{"formula": "Ba2(OH)2IBr", "sg": "P3m1", "xc": "r2SCAN", "volume [Å³ per atom]": 25}
{"formula": "Pr5Sn3", "sg": "I4/mcm", "xc": "r2SCAN", "remark": "4f levels left out", "N(E_F) including spin-orbit coupling [per eV per atom]": 0.74}
{"formula": "antifluorite diberyllium boride", "xc": "r2SCAN", "C11 [GPa]": 274, "C12 [GPa]": 85.0, "C44 [GPa]": 143}
{"formula": "BaPd5P3", "sg": "Cmcm", "xc": "r2SCAN", "D(E_F) [per eV per atom]": 0.40}
{"formula": "NaYAs2O7", "sg": "C2", "xc": "r2SCAN", "E_form [eV per atom]": -2.2}
{"formula": "CsAmI3", "sg": "Cmcm", "xc": "r2SCAN+rVV10", "magnetisation μ_0M [T]": 0.36}
{"formula": "V9S8", "sg": "P1", "xc": "r2SCAN shifted to the HSE06 gap", "computed absorption onset relative to the band gap [eV]": 0.05, "direct absorption onset at α = 10 μm⁻¹ [eV]": 0.87, "coefficient of direct absorption for 589 nm light [per μm]": 43, "theoretical maximum power conversion efficiency of a 0.5 μm thick solar cell from direct absorption [%]": 23.3}
{"formula": "SrCd2Ga2", "sg": "I4/mmm", "xc": "r2SCAN", "ratio of absorption cross-section to particle volume for a small sphere suspended in water at wavelengths of 400 to 700 nm [μm²/μm³]": 15, "ratio of absorption cross-section to particle volume for a small sphere suspended in water at wavelengths of 700 to 1350 nm [μm²/μm³]": 8.4}
{"formula": "Mg2CoRuP2", "sg": "Ibam", "xc": "r2SCAN", "remark": "metallic, and in good metals electrons carry most of the heat", "Pugh ratio (K/G)": 1.84, "P-wave velocity V_P [km/s]": 6.59, "transverse elastic wave velocity v_t [km/s]": 3.70, "average sound velocity [km/s]": 4.11, "Debye temperature T_D [K]": 500, "minimal lattice thermal conductivity (k_min) [W/(m·K)]": 1.3}
{"formula": "CrP3O9", "sg": "Cc", "xc": "r2SCAN+U", "shear modulus [GPa]": 53.7, "Young's modulus [GPa]": 128, "lateral contraction ratio ν": 0.19, "density [g/cm³]": 3.04, "bulk modulus (K) [GPa]": 66.4, "A_U": 0.36}
{"formula": "La2Br5Cl", "sg": "Pm", "xc": "r2SCAN+rVV10", "mean La Bader volume [Å³]": 20.5, "mean Br Bader volume [Å³]": 33.0, "mean Cl Bader volume [Å³]": 27.8}
{"formula": "Rb2LiAlAs2", "sg": "Ibam", "xc": "r2SCAN+rVV10", "volume [Å³ per atom]": 26}
{"formula": "Tl6PbBr8", "sg": "R-3", "xc": "r2SCAN+rVV10", "electron effective mass [mₑ]": 0.89}
{"formula": "Nd3RuO7", "sg": "Amm2", "xc": "r2SCAN", "n(Nd 5d) per atom summed over filled states": 1.2, "neodymium 5d band centre (filled states only, valence band top at zero) [eV]": -2.62, "n(Ru 4d) per atom summed over filled states": 5.5, "ruthenium 4d band centre (filled states only, valence band top at zero) [eV]": -4.01, "n(O 2p) per atom summed over filled states": 4.9, "oxygen 2p band centre (filled states only, valence band top at zero) [eV]": -2.28}
{"formula": "Pd8AgGa2", "sg": "C2/m", "xc": "r2SCAN", "ε_2 at 3 eV excluding the intraband (Drude) term": 11, "ε_2 at 5 eV excluding the intraband (Drude) term": 5.6}
{"formula": "ScNbAs2", "sg": "R3m", "xc": "r2SCAN", "remark": "metallic, and in good metals electrons carry most of the heat", "Pugh ratio (K/G)": 1.63, "P-wave velocity V_P [km/s]": 5.97, "transverse elastic wave velocity v_t [km/s]": 3.47, "average sound velocity [km/s]": 3.85, "Debye temperature T_D [K]": 429, "minimal lattice thermal conductivity (k_min) [W/(m·K)]": 1.0}
{"formula": "Tl2UTe2Br2", "sg": "P-1", "xc": "r2SCAN+rVV10 shifted to the HSE06 gap", "refractive index at 589 nm in a direction 25° from the b axis": 2.70, "589 nm refractive index for polarization 51° off the c-axis": 3.16, "n(589 nm) at 34° from the a axis": 3.57}
{"formula": "Rb3Cr(OH)6", "sg": "R-3c", "xc": "r2SCAN+U shifted to the HSE06 gap", "long-wavelength index of refraction": 1.60, "electronic contribution to the dielectric constant": 2.57, "refractive index n (λ = 589 nm)": 1.62, "birefringence in the long-wavelength limit": 0.042, "birefringence Δn at 589 nm": 0.045, "V_d": 47}
{"formula": "TaRh6Sn", "sg": "P4/mmm", "xc": "r2SCAN", "ε_2 at 3 eV excluding the intraband (Drude) term": 24, "ε_2 at 5 eV excluding the intraband (Drude) term": 8.2}
{"formula": "SrLaAu3", "sg": "Cmcm", "xc": "r2SCAN", "mean Sr Bader volume [Å³]": 19.6, "mean La Bader volume [Å³]": 23.1, "mean Au Bader volume [Å³]": 30.6}
{"formula": "SbP2O7", "sg": "P21/c", "xc": "r2SCAN", "shear modulus [GPa]": 35.8, "Young's modulus [GPa]": 86.3, "lateral contraction ratio ν": 0.20, "density [g/cm³]": 3.69, "bulk modulus (K) [GPa]": 47.6, "A_U": 0.59}
{"formula": "RbTlAs2O6", "sg": "C2/c", "xc": "r2SCAN", "electric field gradient (EFG) V_zz at rubidium nuclei [×10²¹ V/m²]": 3.34, "η_Q(Rb)": 0.51, "Rb quadrupolar coupling constant C_Q (absolute value) [MHz]": 10.8, "highest nuclear quadrupole resonance frequency of rubidium [MHz]": 5.62, "electric field gradient (EFG) V_zz at thallium nuclei [×10²¹ V/m²]": -2.64, "η_Q(Tl)": 0.02}
{"formula": "RhIr2Al8", "sg": "Immm", "xc": "r2SCAN", "E_form [eV per atom]": -0.7}
{"formula": "LaRh2P2", "sg": "P4/nmm", "xc": "r2SCAN", "maximum ρλ over the transport axes [×10⁻¹⁶ Ω m²]": 37.0}